Simulation summary

At the RPBE//r2SCAN+rVV10 level, the reaction Co* + 2 F* + 2 SiCl4(g) → Co vacancy + CoCl2(g) + 2 SiFCl3(g) at a top Co atom (originally bonded to 5 F) on CoF2(110) (1.25 nm² cell) (remark: r2SCAN+rVV10 missed its lab check on which materials etch; its electronic state is in doubt) shows an overall reaction energy per atom removed of 0.05 eV. According to LAK on r2SCAN geometries, an O atom (bonded to 3 In; 2.84 Å from the defect) at interstitial H (charge -1; as a hydroxyl; nearest metals Ga at 2.4 Å, In at 2.4 Å, In at 2.5 Å, In at 2.7 Å and In at 3.5 Å) in a-InGaO (In:Ga = 3:1) (remark: such values missed their lab check; a learned potential made the glass; metals trap two of the electrons, and in HSE06 such forms are almost never as stable as charge +1; includes a lasting rearrangement of the glass) has a quadrupole coupling C_Q of ¹⁷O of 5.42 MHz. According to TASK on r2SCAN geometries, MgZnO2:W (space group Pmc2₁) with W substituting 6.25% of Zn, [W_Zn] = 1.3×10²¹ cm⁻³ (ordered alloy, periodic array of neutral dopants, at the undoped r2SCAN lattice, site symmetry 1, no spin-orbit coupling) (remark: not checked against measurements; another form is close in energy, and other methods may prefer it) has a calculated mean energy of the second-lowest majority-spin impurity band in the gap (above the valence band edge) of 2.54 eV, a calculated bottom of the second-lowest majority-spin impurity band in the gap (above the valence band edge) of 2.53 eV, a calculated top of the second-lowest majority-spin impurity band in the gap (above the valence band edge) of 2.56 eV, a filling of the second-lowest majority-spin impurity band in the gap of 100 %, a share on W of the second-lowest majority-spin impurity band in the gap of 67 % and a share on W's neighbors of the second-lowest majority-spin impurity band in the gap of 17 %. According to r2SCAN, one impact of a neutral 25 eV Ar atom on α-cristobalite SiO2(101) surface carrying 4.9 OCH3 per nm² (incident along the normal, on a line that passes 2.00 Å from H 1.9 Å above the top and 1.51 Å from H 0.6 Å above the top, slab at 0 K, at the moment of the greatest force on the projectile) (remark: not checked against measurements; one trajectory, not a mean) has a potential energy (relative to the slab at rest and the projectile far away) of 12.81 eV. At the r2SCAN level, an O atom (bonded to 1 In and 2 Zn at 1.90 to 2.09 Å) in a-InZnO (In:Zn = 1:5) (quenched sample no. 3, free of defects) (remark: such values missed their lab check; a learned potential made the glass) shows a quadrupole coupling C_Q of ¹⁷O of 2.55 MHz and a field-gradient asymmetry η of 0.64. At the rev-vdW-DF2 level, Ni(CO)4* dissociation into Ni(CO)3* and CO* on the Al/Ni-terminated NiAl(110) surface (remark: this method puts whole depositions too far uphill) shows a reaction energy (each species adsorbed separately) of -0.43 eV. At the LAK on r2SCAN geometries level, a Ga atom (bonded to 4 O; 3.42 Å from the defect) at interstitial H (charge -1; as H on metal; nearest metals Zn at 1.7 Å, In at 1.8 Å, In at 2.8 Å, In at 2.8 Å and Ga at 3.4 Å) in amorphous In-Ga-Zn oxide (In:Ga:Zn = 3:1:2) (remark: such values missed their lab check; a learned potential made the glass; usually not the lowest form at this charge) shows a quadrupole coupling C_Q of ⁷¹Ga of 19.4 MHz. According to r2SCAN, an unsupported (111) film with a thickness of 2.31 nm, made of tetragonal AlTi (space group #123) (10 atomic layers thick, indices refer to the four-atom unit cell) (remark: this method missed its lab check on elements' work functions; magnetic here, unlike the bulk, perhaps spuriously) has a work function of 4.35 eV. At the r2SCAN on HSE06 geometries level, a pair made of N incorporated on the O sublattice and Ca incorporated on the Hf sublattice (NO–CaHf) in baddeleyite-type HfO2 (charge +1, spin 1, on the O site with 3 Hf at a mean 2.08 Å, about C1 symmetry, nucleus: O with 1 N at 1.26 Å, 2 Hf at 2.30 to 2.36 Å and 1 Ca at 2.43 Å, 1.26 Å from the atom with the most spin) shows a quadrupole coupling eQVzz/h of ¹⁷O of -8.55 MHz and a net spin on the atom (in its Voronoi cell) of 0.451 electrons. According to optB88-vdW//rev-vdW-DF2, CH3CH2I* → CH2CH2I* + H* on Ru(0001) already carrying 9.8 × 10¹⁴ O adatoms/cm² (surface cell area 1.02 nm²) (remark: the same calculation in rev-vdW-DF2 missed its lab check on clean surfaces' barriers; the barrier may be too high, as the path starts above the reactants' lowest state) has an activation barrier from the adsorbed reactant of 1.38 eV and a reverse activation barrier from the separately adsorbed products of 0.55 eV. According to HSE06, a pair made of an O-site vacancy and an O-site vacancy (VO–VO) in tetragonal O4SiZr (space group #141) (charge -3, spin 1/2, about C1 symmetry, nucleus: O with 1 Si at 1.62 Å and 2 Zr at 2.11 to 2.28 Å, 2.28 Å from the atom with the most spin) has a net p spin on the atom (in its PAW sphere) of 0.013 electrons. At the PBEsol level, Sn-doped BaZrO3 perovskite (6 Sn replacing Zr per 8 f.u.) (one stress-free SQS supercell, P4/mmm symmetry, a_pc ≤ b_pc ≤ c_pc) (remark: the same calculation in PBEsol on the r2SCAN+rVV10 structure missed its lab check; its symmetry isn't settled) shows an optical permittivity along a of 4.78, an optical permittivity along b of 4.78 and an optical permittivity along c of 4.75. According to r2SCAN, an In atom (bonded to 6 O; 2.68 Å from the defect) at interstitial H (charge -1; as a hydroxyl; nearest metals In at 2.5 Å, In at 2.7 Å, In at 2.8 Å, In at 2.9 Å and In at 2.9 Å) in amorphous In2O3 (remark: not checked against measurements; a learned potential made the glass; it may ionize in a larger cell; metals trap two of the electrons, and in HSE06 such forms are almost never as stable as charge +1; includes a lasting rearrangement of the glass; without the cell's charged background, about 0.2 eV higher per unit of positive charge; with the core hole its sign may differ) has an initial-state In 1s binding-energy shift (relative to its element's mean in the defect-free film) of -0.15 eV and an initial-state In 1s binding-energy shift (relative to the same atom without the defect) of -0.17 eV. At the r2SCAN level, an In atom (bonded to 5 O at 2.05 to 2.24 Å) in amorphous indium gallium zinc oxide with an atomic ratio of In:Ga:Zn = 1:3:6 (quenched sample no. 6, free of defects) (remark: such values missed their lab check, which had only other elements; a learned potential made the glass) shows a quadrupole coupling C_Q of ¹¹⁵In of -150 MHz and a field-gradient asymmetry η of 0.28. According to RPBE ΔSCF on r2SCAN+rVV10 geometries, a C atom (in C3H9Si; bonded to 3 H and Si; one of 2 alike) of reacted SiMe3F (split into C3H9Si (on Si and Ti) and F (on Ti)) on TiSi2(001) (Strukturbericht C54, clean surface) (adsorption density 0.64 nm⁻²) (remark: its lab check passed, but had no case like this; the thin slab distorts; the surface is metastable, as it has a lower form; other products may be lower) has a core-level C 1s binding energy (from the Fermi level, calibrated to one measured line) of 284.44 eV. At the PBEsol on rescaled r2SCAN geometries level, a pair of substitutional Ni and F atoms on the Cu sublattice of cubic Cu (space group #225) (108-site cell, d = 3.00 Å (sites 2.53 Å apart), no host neighbours in common) (remark: the same calculation in r2SCAN missed its lab check on indium's pairs in Cu and Ag) shows a binding energy (positive if they attract) of -0.120 eV. According to r2SCAN, interstitial Al in amorphous As2Se3 (q = +3, E_F = E_g/2 above the VBM, average of the lowest-energy sites of all cells) (remark: not checked against measurements; a learned potential made the glass; the guest binds to a flaw of the glass in some cells) has a solution energy (against bulk Al) of -0.12 eV and a solution energy (against a free Al atom) of -3.71 eV. According to ωB97X-D3(BJ), the saddle point for the gas-phase NbBr5 + SiH(CH3)3 → NbHBr4 + SiBr(CH3)3 ligand-exchange reaction (S = 0 pathway) has a magnitude of the imaginary frequency of 146 cm-1, a Nb-Si distance (additional bond between the two reactants) of 3.37 Å, a Nb-Si Mayer bond order (additional bond between the two reactants) of 0.17 and a total Hirshfeld charge on the first reactant's atoms of -0.08 e. At the transition-state theory on r2SCAN+rVV10 with RPBE's prefactor level, a single Cu adatom at a close-packed step of Ni(100) (remark: this method missed its lab check on barriers) shows a rate per path of descending the step by a hop (25 °C) of 2e-05 s⁻¹, a rate per path of descending the step by a hop (100 °C) of 0.058 s⁻¹, a rate per path of descending the step by a hop (250 °C) of 510 s⁻¹ and a rate per path of descending the step by a hop (400 °C) of 78000 s⁻¹. According to rev-vdW-DF2, CH3O adsorbed on the Ir (100) facet has a shortest bond from adsorbate O to surface Ir of 2.08 Å, a longest C-H bond length within the adsorbate of 1.11 Å and a C-O bond length within the adsorbate of 1.43 Å. At the r2SCAN level, a pair made of S incorporated on the N sublattice and Ca incorporated on the Ga sublattice (SN–CaGa) in wurtzite GaN (net magnetization 1 μB (q = +1), 0 μB (q = 0)) (remark: one charge would lose its carrier to a band; from an extrapolated curve; such values missed their lab check) shows a relaxation energy (charge +1, from the geometry of charge 0) of 0.22 eV and a Huang Rhys factor (charge +1, from the geometry of charge 0) of 4.8. According to r2SCAN-D4//ωB97X-D3(BJ), the gas-phase dissociation Hf(NiPr2)(OMe)3 → Hf(NiPr2)(OMe)2 + OCH3 (remark: not checked against measurements) has a bond dissociation energy at 0 K of 4.90 eV. At the CCSD(T) with measured sublimation enthalpies level, the reaction MoOF4(g) + 5/3 CH3CH(CH3)OH(g) → Mo(s) + 3/2 CH3C(CH3)O(g) + 1/2 CO2(g) + 1/6 H2O(g) + 4 HF(g) shows a reaction enthalpy at 298 K of 0.96 eV. At the r2SCAN level, an O atom (bonded to 1 In and 3 Zn; 3.36 Å from the defect) at an O vacancy with one H 2.9 Å away (charge -1; as H on metal; the missing O was bonded to 4 Zn; the metals nearest to the vacant site are Zn at 1.5 Å, Zn at 1.6 Å, Zn at 1.8 Å, Zn at 2.3 Å and Zn at 3.2 Å) in a-InZnO (In:Zn = 1:2) (remark: such values missed their lab check; a learned potential made the glass; it may ionize in a larger cell; metals trap two of the electrons, and in HSE06 such forms are almost never as stable as charge +1) shows a quadrupole coupling C_Q of ¹⁷O of -1.35 MHz and a field-gradient asymmetry η of 0.46. At the PBEsol level, a kink in a ledge lying along [1-11] on the (110) surface plane of cubic AlRu (space group #221) (no reconstruction, vicinal (6 5 -2) cell with kinks every 8.6 Å along the step and 8.0 Å terraces, kink holding 0.5 more Al atoms than bulk plus terraces) shows a number of missing neighbours per kink (within 3.09 Å, beyond the straight step's) of 1.33. At the r2SCAN with HSE06 band edges level, Nb incorporated on the B sublattice (NbB) in cubic BN (space group #216) shows a highest stable charge of 2 e and a lowest stable charge of 0.00 e. According to RPBE ΔSCF on r2SCAN+rVV10 geometries, a Cl atom (bonded to Si and Co of the surface; one of 2 alike) of intact adsorbed SnCl4 on clean CoSi2(111) surface with Si–Co–Si trilayer termination (adsorption density 0.91 nm⁻²) (remark: its lab check passed, but had no case like this; partly dissociated, with a bond stretched by over 18%; at best metastable, as a reacted form is lower) has a core-level Cl 2p3/2 binding energy (from the Fermi level, calibrated to one measured line) of 198.86 eV. At the RPBE on r2SCAN geometries level, Zr_Ni substitutional defect in amorphous Ni50Ta50 (mean across local environments, one per site) (remark: not checked against measurements; a learned potential made the glass; some hops differ from the host atom's; only 1 site gave a value; sites were chosen for an easy hop of the host's atom) shows a binding energy to a neighbouring Ni vacancy (positive if they attract) of 0.08 eV. According to DD-r2SCAN, C on Si's site next to interstitial Na in diamond cubic Si (space group Fd-3m) (net spin 0 μB at charge +1 and 1 μB at charge 0) (remark: a lower electronic state was found; one charge is never the lowest (negative U); the pair isn't bound at some charges; one vibration describes it poorly; such barriers missed their lab check, and real ones can be far lower) has a classical capture barrier from the configuration-coordinate curves (hole capture at charge 0) of 0.01 eV. At the PBEsol ΔSCF on r2SCAN+rVV10 geometries level, an N atom (bonded to 2 C, and to Ga of the surface) of intact adsorbed pyridine on pristine In0.5Ga0.5As(110) (adsorption density 0.69 nm⁻²) (remark: not checked against measurements; the alloy is an ordered stand-in; less sure, as electrons probably drifted into a level that the hole pulls down) shows a core-level N 1s binding-energy shift (relative to N bonded to 2 C in gaseous pyridine) of 0.04 eV. According to PBEsol on HSE06 geometries, Ga incorporated on the Zr sublattice (GaZr) in m-O2Zr (charge +1, spin 1, about C1 symmetry, nucleus: Zr with 7 O at 2.06 to 2.27 Å, 3.72 Å from the atom with the most spin) (remark: a lower, rearranged state exists; the sign means little, as η is near 1) has a quadrupole coupling eQVzz/h of ⁹¹Zr of 37.7 MHz. According to r2SCAN+rVV10 + transition-state theory with a kT/h prefactor, an N dangling bond (backed by two Al and one Ga) near the interface of SiO2 on the polar faces of Al0.25Ga0.75N (0.8 Å into the Al0.25Ga0.75N from interface 2, the N face, (000-1), of Al0.25Ga0.75N against SiO2, total charge 0, reaction: N-H + H′2 → N-H′ + HH′) (remark: one path at one site in one model; not checked against measurements) has a log10 of the zero-point-corrected forward rate per second (at 125 °C) of -5.3, a log10 of the zero-point-corrected forward rate per second (at 400 °C) of 2.4, a log10 of the zero-point-corrected reverse rate per second (at 125 °C) of -5.3 and a log10 of the zero-point-corrected reverse rate per second (at 400 °C) of 2.4.